First-principles data

1. a free-standing (100) film of 6 cation layers cut from rutile (P42/mnm) TiO2, 2×2 cell, with 2 × (O added as a peroxide) on each face per 54 Å² cell: r2SCAN+rVV10 (remark: not checked against measurements) change from the bulk in the spacing between cation layers 1 and 2 (counted from the surface, mean of both faces) -0.7 %, change from the bulk in the spacing between cation layers 2 and 3 (counted from the surface, mean of both faces) 1.5 %, change from the bulk in the spacing between cation layers 3 and 4 (counted from the surface, mean of both faces) -0.8 %
2. freestanding Hf0.5Zr0.5O2 membrane with (001) faces and 6 cation layers, derived from the tetragonal P42/nmc polymorph, indexed on a 3.6 × 3.6 × 5.2 Å cell, Hf and Zr in alternate planes, with 2 × (O replaced by 2 F) on each face per 26 Å² cell: r2SCAN+rVV10 (remark: not checked against measurements; the film left that phase as it relaxed, and what it became depends on the search) change from the bulk in the spacing between cation layers 1 and 2 (counted from the surface, mean of both faces) -1.2 %, change from the bulk in the spacing between cation layers 2 and 3 (counted from the surface, mean of both faces) -2.1 %, change from the bulk in the spacing between cation layers 3 and 4 (counted from the surface, mean of both faces) -1.9 %
3. free-standing (001)-cut membrane of rutile-structured GeO2 (P42/mnm) comprising 13 cationic layers, bare: r2SCAN+rVV10 (remark: this method missed its lab check) change from the bulk in the spacing between cation layers 1 and 2 (counted from the surface, mean of both faces) -26.3 %, change from the bulk in the spacing between cation layers 2 and 3 (counted from the surface, mean of both faces) 17.1 %, change from the bulk in the spacing between cation layers 3 and 4 (counted from the surface, mean of both faces) -8.0 %, change from the bulk in the spacing between cation layers 4 and 5 (counted from the surface, mean of both faces) 4.7 %, change from the bulk in the spacing between cation layers 5 and 6 (counted from the surface, mean of both faces) -2.0 %, change from the bulk in the spacing between cation layers 6 and 7 (counted from the surface, mean of both faces) 0.8 %
4. freestanding ZrO2 membrane with (112) faces and 8 cation layers, derived from the tetragonal P42/nmc polymorph, indexed on a 3.6 × 3.6 × 5.2 Å cell, with 3 × (O replaced by 2 F) on each face per 37 Å² cell: r2SCAN+rVV10 (remark: not checked against measurements; it may have no barrier to the lower form; only metastable) change from the bulk in the spacing between cation layers 1 and 2 (counted from the surface, mean of both faces) -4.5 %, change from the bulk in the spacing between cation layers 2 and 3 (counted from the surface, mean of both faces) 8.5 %, change from the bulk in the spacing between cation layers 3 and 4 (counted from the surface, mean of both faces) -0.1 %, change from the bulk in the spacing between cation layers 4 and 5 (counted from the surface, mean of both faces) 0.4 %
5. a free-standing (10-10) film of 6 cation layers cut from α (corundum, R-3c) Al2O3, indexed on a 4.8 × 4.8 × 13.0 Å cell, bare: r2SCAN+rVV10 (remark: this method missed its lab check) change from the bulk in the spacing between cation layers 1 and 2 (counted from the surface, mean of both faces) -18.9 %, change from the bulk in the spacing between cation layers 2 and 3 (counted from the surface, mean of both faces) 16.0 %, change from the bulk in the spacing between cation layers 3 and 4 (counted from the surface, mean of both faces) -10.5 %
6. a free-standing (001) film of 6 cation layers cut from polar orthorhombic (Pca21) HfO2, polar axis c, with 1 H2O taken up on each face and 1 × (H⁺ taken off on the positive face and H⁺ added on the negative face) per 26 Å² cell: r2SCAN+rVV10 (remark: not checked against measurements) change from the bulk in the spacing between cation layers 1 and 2 (counted from the polarization's positive face) -4.0 %, change from the bulk in the spacing between cation layers 2 and 3 (counted from the polarization's positive face) -0.6 %, change from the bulk in the spacing between cation layers 3 and 4 (counted from the polarization's positive face) -0.5 %, change from the bulk in the spacing between cation layers 4 and 5 (counted from the polarization's positive face) 0.1 %, change from the bulk in the spacing between cation layers 5 and 6 (counted from the polarization's positive face) -0.8 %
7. freestanding corundum-type Ga2O3 (α phase, R-3c) nanosheet with (0001) faces and a thickness of 4 cation layers, indexed on a 5.0 × 5.0 × 13.4 Å cell, bare: r2SCAN+rVV10 (remark: this method missed its lab check) change from the bulk in the spacing between cation layers 1 and 2 (counted from the surface, mean of both faces) -19.7 %, change from the bulk in the spacing between cation layers 2 and 3 (counted from the surface, mean of both faces) 5.5 %
8. free-standing wurtzite (P6_3mc) AlN(0001) slab with 6 cation layers, 2×2 cell, with 3 × (F⁻ added on the positive face and H⁺ added on the negative face) per 33 Å² cell: r2SCAN+rVV10 (remark: not checked against measurements) change from the bulk in the spacing between cation layers 1 and 2 (counted from the polarization's positive face) 0.4 %, change from the bulk in the spacing between cation layers 2 and 3 (counted from the polarization's positive face) 0.5 %, change from the bulk in the spacing between cation layers 3 and 4 (counted from the polarization's positive face) 0.5 %, change from the bulk in the spacing between cation layers 4 and 5 (counted from the polarization's positive face) 0.5 %, change from the bulk in the spacing between cation layers 5 and 6 (counted from the polarization's positive face) 0.6 %
9. cubic GaN (110) slab model (rock salt, Fm-3m, 5 cation layers, no substrate), bare: r2SCAN+rVV10 (remark: this method missed its lab check; it may have no barrier to the lower form; only metastable) change from the bulk in the spacing between cation layers 1 and 2 (counted from the surface, mean of both faces) -10.4 %, change from the bulk in the spacing between cation layers 2 and 3 (counted from the surface, mean of both faces) 5.2 %
10. cubic ZnO (110) slab model (rock salt, Fm-3m, 5 cation layers, no substrate), bare: r2SCAN+rVV10 (remark: this method missed its lab check) change from the bulk in the spacing between cation layers 1 and 2 (counted from the surface, mean of both faces) -12.4 %, change from the bulk in the spacing between cation layers 2 and 3 (counted from the surface, mean of both faces) 5.0 %